Simulation summary

Compound & Space group & System & Method & Remark & Result \\
\hline
Cs2Cd2Br5Cl & I4/mmm & - & DFT-PBEsol & - & calculated bandgap energy 0.79 eV \\
monoclinic TiSn$_{2}$S$_{2}$Se$_{4}$ & C2/m, monoclinic & free-standing 2D crystal, 1-layer & r2SCAN+D3(BJ) & - & energy of cleavage 0.32 J/m2 \\
triclinic TlHSnF$_{6}$ & P1, triclinic & neutral Tl vacancy, 36-atom supercell, elemental reference states & optPBE-vdW & doubtful: it includes the strain energy of another functional's geometry & E$_{form}$ 4.34 eV \\
tetragonal Sc$_{4}$PdIn$_{3}$ & P4/mmm, tetragonal & (110) surface, 7.0 Å thin film & DFT-r2SCAN & - & average nearest-neighbor distance ⟨d$_{NN}$⟩ 2.972 angstrom; distance between the top and bottom atomic planes of the slab 4.824 angstrom; shortest interatomic distance d$_{min}$ 2.631 angstrom \\
monoclinic HfTiMoSi$_{6}$ & P2, monoclinic & W at the Hf position, 1-in-4 replacement & DFT-r2SCAN & - & lattice constant a 4.727 angstrom; cell parameter along the b axis 6.539 angstrom; c-axis length 4.738 angstrom; ⟨d⟩ from the doped site to its 10 NNs 2.656 angstrom; atomic volume change ΔΩ/Ω$_{0}$ -1.668 % \\
spinel MgSc2Se4 & Fd-3m & neutral Mg interstitial, 28-atom cell, from the pure elements & DFT-PBEsol & - & E$_{form}$ 0.31 eV \\
hexagonal Ti$_{4}$InGeC$_{2}$ & P$\bar{6}$m2, hexagonal & (11$\bar{2}$0) surface, 4.6 Å thin film & DFT-HSE06 & - & calculated bandgap energy 0.00 eV \\
tetragonal CuHg$_{2}$GaTe$_{4}$ & I$\bar{4}$2m, tetragonal & Ni at the Cu position, 1-in-4 replacement & rev-vdW-DF2 & - & net magnetic moment of the simulation cell (spin only) 1.045 Bohr magnetons; largest local spin magnetic moment μ$_{spin}$ 0.585 Bohr magnetons \\
Y4PtSe2S & P2/m & - & DFT-r2SCAN & - & lattice constant a 7.088 angstrom; cell parameter along the b axis 3.984 angstrom; c-axis length 7.127 angstrom \\
Sc4RhInGa2 & R-3m & (11-20) surface, 9.5 Å film & DFT-HSE06 & doubtful: it includes the strain energy of another functional's geometry & surface formation energy 1.10 J/m2 \\
trigonal LaScNi$_{2}$Sn$_{2}$ & P$\bar{3}$m1, trigonal & (10$\bar{1}$0) surface, 15.3 Å thin film & DFT-r2SCAN & - & E$_{vac}$ − E$_{F}$ 4.60 eV \\
orthorhombic TiCoP & Pnma, orthorhombic & (001) surface, 13.5 Å thin film & PET-OMAD-S (machine-learned potential) & - & surface formation energy 2.73 J/m2 \\
tetragonal CaMoO$_{4}$ & I4$_{1}$/amd, tetragonal & (110) surface, 5.2 Å thin film & DFT-PBEsol & - & E$_{vac}$ − E$_{VBM}$ 7.64 eV \\
LaAg$_{2}$Zn & - & thin film exposing the (11$\bar{2}$0) face, film thickness ~11 Å, plane indexed on the ordered lattice, Cu replacing the outermost Ag atoms & DFT-HSE06 & - & DOS within ~0.2 eV of E$_{F}$ 0.614 states/eV per atom \\
ZrTiV2N4 & R-3m & - & SevenNet-0 (machine-learned potential) & - & elastic stiffness c44 79.49 GPa; Voigt-Reuss-Hill Poisson ratio ν$_{VRH}$ 0.376 \\
tetragonal CaPt$_{4}$P$_{2}$ & P4$_{2}$/mnm, tetragonal & neutral P vacancy, 28-atom supercell, elemental reference states & DFT-PBEsol & - & E$_{form}$ 1.90 eV \\
Hf4NbC5 & C2/m & Ti substituting for Hf (site 1 of 2), 1 in 12 & r2SCAN+SOC & - & DOS within ~0.4 eV of E$_{F}$ 0.200 states/eV per atom \\
hexagonal Mg$_{6}$ZnIn$_{2}$ & P$\bar{6}$2m, hexagonal & - & DFT-r2SCAN & - & DOS within ~0.4 eV of E$_{F}$ 0.363 states/eV per atom \\
tetragonal GaAl$_{4}$As$_{4}$Sb & I$\bar{4}$m2, tetragonal & - & DFT-r2SCAN & - & directionally averaged hole effective mass (harmonic mean) 0.236 m0 \\
CsAsF4 & C2 & (100) surface, 15.2 Å film & DFT-HSE06 & - & calculated bandgap energy 6.21 eV \\
orthorhombic EuF$_{3}$ & - & - & DFT-r2SCAN & - & largest local spin magnetic moment μ$_{spin}$ 5.964 Bohr magnetons \\
orthorhombic W$_{3}$Mo$_{13}$ & Amm2, orthorhombic & neutral Mo vacancy (site 3 of 7), 32-atom supercell & DFT (LDA) & doubtful & DOS within ~0.4 eV of E$_{F}$ 0.607 states/eV per atom \\
tetragonal Ca$_{2}$Ru$_{4}$B$_{2}$Sn$_{3}$Si & I4mm, tetragonal & - & DFT-r2SCAN & - & volume 17.6 Å³/atom \\
tetragonal Ag$_{5}$Cu$_{3}$ & P$\bar{4}$m2, tetragonal & neutral Ag vacancy (site 2 of 4), 32-atom supercell & DFT-r2SCAN & - & average outward relaxation of the first-neighbor shell around the defect -0.053 angstrom; largest displacement of a host atom 0.157 angstrom \\